First-principles data

Calculations on Sr at the Hf position paired with a Cu interstitial (Sr_Hf–Cu_i) in m-HfO2 (0 charge state, S = 1/2, symmetry close to C1) with HSE06 hybrid DFT yield a net spin on all the Cu atoms of 0.63 electrons, a net spin on all the Hf atoms of -0.01 electrons, a net spin on all the O atoms of 0.38 electrons and a net spin on all the Sr atoms of 0.00 electrons.